DFT results

With r2SCAN, with faces that a learned potential relaxed and DFT didn't, we obtain for cubic Li12CH16 (space group I-43m, No. 217) (face: (1 0 0)) an E_form of a 5 nm particle from MLFF-relaxed slabs not re-relaxed in DFT of -0.322 eV atom⁻¹.
With r2SCAN+rVV10, we obtain for monoclinic Nd11As12Se11 (space group Pm, No. 6) (remark: 4f moments left out) a magnetization M of 0.0 Bohr magnetons per atom.
Calculations on monoclinic Mg7Cd8SnSi16P32 (space group P2, No. 3) with r2SCANh yield an E_form of -0.4 eV atom⁻¹.
With r2SCAN+rVV10, we obtain for triclinic Pb3LaMo4O15N (space group P1, No. 1) a magnetization M of 0.0 Bohr magnetons per atom.
Calculations on triclinic Li2Mg3BeIn2Te8 (space group P1, No. 1) with r2SCAN+rVV10 yield an E_form of -0.8 eV atom⁻¹.
Calculations on cubic BaSi2S5 (space group Fd-3m, No. 227) with HSE yield a calculated minimum direct band gap of 3.77 eV and a calculated E_gap with SO coupling of 3.71 eV.
Calculations on tetragonal MgCdSe2 (space group P-4m2, No. 115) with HSE yield a calculated minimum direct band gap of 2.50 eV and a calculated E_gap with SO coupling of 2.37 eV.
Calculations on the (201) facet of tetragonal Lu2Zn6Th2O6S7 (space group P-4m2, No. 115) with r²SCAN yield a surface energy per unit area of 0.8 J m⁻².
With r²SCAN, we obtain for the (110) facet of cubic TaMo (space group Pm-3m, No. 221) a surface energy per unit area of 2.9 J m⁻².
Calculations on hexagonal germanium monoarsenide (GeAs) (space group P63/mmc, No. 194) with r²SCAN yield a density of 4.81 g/cm³, a formation energy ΔE_cp relative to the most competing phases of 18 meV per atom and an energy of cohesion of 3.42 eV atom⁻¹. In experiments on GeAs (tetragonal high-pressure phase (distorted NaCl), quenched, I4mm), the density is 6.1 g/cm³ (X-ray density).
Calculations on the (100) facet of monoclinic GeNbVTe4 (space group P21, No. 4) with r2SCAN+rVV10 yield a valence band maximum below the vacuum level of 4.6 eV.
Calculations on tetragonal Ba3Lu2O6 (space group I4/mmm, No. 139) with r²SCAN yield a volume of 18 Å³/atom.